According to PBE+D3(BJ), monoclinic ZrSnCl8 (space group P2, monoclinic) has an energy of formation of -1.5 eV per atom.
According to rev-vdW-DF2, PbMgSe2 (space group P3m1) (on the lattice of PbCdSe2) has a theoretical band gap of 1.0 eV.
According to DFT (LDA), CdZnTe2 (space group P3m1) (-3% uniaxial strain along [11-20]) has a volume of 29 Å³ per atom.
At the DFT-PBE level, hexagonal rhenium (space group P6_3/mmc, hexagonal) (uniaxially strained by +3% along [0001], zero transverse strain) shows a density of states within about 0.2 eV of the Fermi level of 0.730 states/eV per atom, a mean Fermi velocity of 5.446 10⁵ m/s, an energy relative to the unstrained cell of 26.21 meV/atom and a uniaxial stress, positive in tension of 18.16 GPa.
According to DFT-PBE, orthorhombic MoVC2 (space group Pmma, orthorhombic) has a lattice constant a of 5.524 Å, a lattice constant b of 2.885 Å, a lattice constant c of 5.002 Å, a density of 7.120 g/cm³, a mean distance to the nearest neighbour of 2.147 Å and a shortest distance from V to its first shell of neighbours of 2.127 Å.
At the DFT-r2SCAN level, rhombohedral KNaI2 (space group R-3m, rhombohedral) shows a mean electron mass of 0.31 electron masses.
According to DFT-PBEsol, rhombohedral rubidium hexafluoroantimonate (space group R-3, rhombohedral) (remark: without LO-TO splitting) has a top optical phonon of 633 cm⁻¹.
According to HSE06@PBE, monoclinic SnGe3Se3Te (space group Pm, monoclinic) (sheared by +3.6% between the [100] and [010] axes) has a theoretical band gap of 0.6 eV.
According to DFT-PBE, monoclinic LiAg5Ge2 (space group Pm, monoclinic) (constrained to the LiAg5Sn2 lattice) has a density of states within about 0.2 eV of the Fermi level of 0.283 states/eV per atom.
At the DFT-r2SCAN level, tetragonal In2GaPSb2 (space group I-4m2, tetragonal) (-2% [001] uniaxial strain) shows a lowest optical phonon at the zone centre (negative if imaginary) of 48.19 cm⁻¹.
At the optB88-vdW level, trigonal Ga4N3As (space group P3m1, trigonal) (+3% [1-100] uniaxial strain) shows a density of states within about 0.2 eV of the Fermi level of 0.097 states/eV per atom.
At the PET-OMAD-S (machine-learned potential) level, MoReS2Te2 (space group P3m1) (remark: doubtful: it includes the strain energy of another functional's geometry) shows an energy of formation of -0.3 eV per atom.